Calculated properties

r2SCAN+rVV10 run on BCl3 on wurtzite ZnO(0001) hydroxylated with 5.6 bridging OH per square nanometre, adsorbed as the whole molecule, 0.92 per square nanometre (remark: the slab has an unscreened polarization field; at best metastable, as a reacted form is lower in r2SCAN+rVV10; a bond of the surface opens) finished: shortest adsorbate–surface Cl–Zn distance = 2.61 Å, shortest adsorbate–surface B–O distance = 1.34 Å, maximum adsorption-induced B–Cl bond length change = 0.306 Å